HSE06 gives an In-for-Tl substitution (In_Tl) in KTe2Tl in #140 (1 in 8) an energy of substitution of -0.86 eV.